First-principles data

We ran r2SCAN+rVV10 on KZn4Ga intermetallic in P-6m2 and found that its formation energy per atom is 0.02 eV atom⁻¹.

When strontium zinc tungstate(100) surface in P2_1/c is calculated with r2SCAN meta-GGA (remark: perhaps lowered by a distortion), the surface energy is 1.07 J/m2.

We ran r2SCAN+rVV10 on cesium hafnium selenide (Cs2HfSe3) in Cmcm and found that its bulk modulus B is 24 GPa.

We ran r2SCAN+rVV10 on NaGeN in P63mc and found that its formation energy per atom is -0.25 eV atom⁻¹.

We ran r2SCAN meta-GGA on zirconium titanium oxide (Zr3TiO8) in I-42m and found that its mean atomic volume is 11.1 Å3/atom.

We ran r2SCAN+rVV10 on Rb3Zr8W44Bi8 intermetallic in P4/mmm (no spin) and found that its mean atomic volume is 22.3 Å3/atom.

We ran r2SCAN meta-GGA on a neutral oxygen vacancy in lanthanum titanium vanadium oxide (La2TiVO6) in P2_1/c (O-rich) and found that its formation energy is 5.91 eV.

When Hf21TlSn3GeC14Sb10 in R3 is calculated with r2SCAN meta-GGA, the net spin moment is 0.00 Bohr magnetons per atom.

When a (001) slab of cesium gallium oxide (CsGaO2) in I-42d is calculated with r2SCAN+rVV10, the non-dissociative H2 adsorption energy E_ads with the chosen functional is -0.15 eV.

When uranium zirconium carbide (UZr3C4) in P2/c is calculated with r2SCAN meta-GGA, the bulk modulus B is 227 GPa.

We ran r2SCAN meta-GGA on Ti6N in P-31m and found that its mean atomic volume is 15.4 Å3/atom.

When Ba9Sb2Te6 in R-3 is calculated with r2SCAN+rVV10, the theoretical density is 4.72 g/cm^3, the decomposition energy (negative if stable) is 86 meV/atom and the cohesion energy is 4.20 eV atom⁻¹.

When cubic Y2O3 in Ia-3 is calculated with an estimate of Ce³⁺'s light (r2SCAN+U ΔSCF and a learned potential's force constants), the estimated Stokes shift for trivalent cerium is 0.45 eV and the estimated PL linewidth of each Ce(III) doublet component at T = 300 K is 291 meV.

We ran r2SCAN+rVV10 on CaYGaGeO6(112) surface in Pc and found that its surface energy is 1.64 J/m2.

When VFeRuAl intermetallic in P4/nmm is calculated with r2SCAN meta-GGA, the formation energy per atom is -0.47 eV atom⁻¹.

When VNiPd intermetallic in Pmmn is calculated with r2SCAN meta-GGA, the bulk modulus B is 175 GPa.